{"compound": "TiMoS3Se", "space_group": "P3m1", "system": "As substitutional on S (AsS) (site 3 of 3), sublattice concentration 1/12", "method": "PBE+D3(BJ)", "ΔE_sub [eV]": 2.19}
{"compound": "Zr4MoC5", "space_group": "R-3m", "system": "neutral C vacancy (site 3 of 3), 30-atom cell, from the pure elements", "method": "GGA-PBE", "formation energy [eV]": -0.72}